Computed values

When MnAg2Zn4 (Cmmm) is calculated with r2SCAN, the logarithmic derivative of the magnetic moment with respect to volume is 0.75 and the bulk modulus is 91.8 GPa.
When ZnFe5 (No. 65) is calculated with r2SCAN, the logarithmic derivative of the magnetic moment with respect to volume is 0.59 and the bulk modulus is 159 GPa.
We ran r2SCAN on CrRh5Ga4 (Pmmm) and found that its logarithmic derivative of the magnetic moment with respect to volume is 1.01 and its bulk modulus is 200 GPa.
We ran r²SCAN+rVV10 on SnBa3N (No. 194) and found that its logarithmic derivative of the magnetic moment with respect to volume is 1.28 and its bulk modulus is 25.2 GPa.
We ran r2SCAN on Cr8Mn3CuS16 (No. 160) and found that its logarithmic derivative of the magnetic moment with respect to volume is 0.34 and its bulk modulus is 91.9 GPa.
When Pd6PtAu (P4/mmm) is calculated with r2SCAN, the logarithmic derivative of the magnetic moment with respect to volume is 1.16 and the bulk modulus is 188 GPa.
When Y2Sc3Ni2 (C2/m) is calculated with r2SCAN, the logarithmic derivative of the magnetic moment with respect to volume is 0.02 and the bulk modulus is 59.7 GPa.
When Pd5CoP (No. 123) is calculated with r2SCAN, the logarithmic derivative of the magnetic moment with respect to volume is -0.02 and the bulk modulus is 179 GPa.
We ran r2SCAN on La6ScIn5 (P2/m) and found that its logarithmic derivative of the magnetic moment with respect to volume is 2.95 and its bulk modulus is 42.5 GPa.
When Mn2AsO6 (No. 136) is calculated with r²SCAN+U, the logarithmic derivative of the magnetic moment with respect to volume is 0.34 and the bulk modulus is 209 GPa.
We ran r2SCAN on MnZrScSi2 (No. 12) and found that its logarithmic derivative of the magnetic moment with respect to volume is 1.29 and its bulk modulus is 119 GPa.
When MnSc2Si2 (No. 127) is calculated with r2SCAN, the logarithmic derivative of the magnetic moment with respect to volume is 0.87 and the bulk modulus is 96.0 GPa.
When Fe4Nb4Si7 (No. 139) is calculated with r2SCAN, the logarithmic derivative of the magnetic moment with respect to volume is 3.16 and the bulk modulus is 190 GPa.
We ran r2SCAN on AlCo4 (No. 87) and found that its logarithmic derivative of the magnetic moment with respect to volume is 0.54 and its bulk modulus is 181 GPa.
We ran r2SCAN on Ga2Ni5Sb (No. 139) and found that its logarithmic derivative of the magnetic moment with respect to volume is 4.97 and its bulk modulus is 177 GPa.
We ran r2SCAN on Sn2ZnLa5 (No. 140) and found that its logarithmic derivative of the magnetic moment with respect to volume is 6.07 and its bulk modulus is 36.9 GPa.
We ran r2SCAN on Fe3TaTi2 (No. 123) and found that its logarithmic derivative of the magnetic moment with respect to volume is 4.06 and its bulk modulus is 161 GPa.
When Fe3VP6O24 (No. 146) is calculated with r²SCAN+U, the logarithmic derivative of the magnetic moment with respect to volume is 0.48 and the bulk modulus is 41.1 GPa.
We ran r2SCAN on SnZnRu2 (No. 225) and found that its logarithmic derivative of the magnetic moment with respect to volume is 3.25 and its bulk modulus is 202 GPa.
We ran r2SCAN on InMnCu2Se4 (No. 121) and found that its logarithmic derivative of the magnetic moment with respect to volume is 0.50 and its bulk modulus is 61.2 GPa.
When Ni10ScSr (No. 47) is calculated with r2SCAN, the logarithmic derivative of the magnetic moment with respect to volume is 1.17 and the bulk modulus is 144 GPa.
When PdRh2V (No. 123) is calculated with r2SCAN, the logarithmic derivative of the magnetic moment with respect to volume is 6.55 and the bulk modulus is 237 GPa.
When AgYbGe (No. 189) is calculated with r2SCAN, the logarithmic derivative of the magnetic moment with respect to volume is -0.90 and the bulk modulus is 76.0 GPa.
We ran r2SCAN on Fe5NbZr4 (No. 123) and found that its logarithmic derivative of the magnetic moment with respect to volume is 2.47 and its bulk modulus is 141 GPa.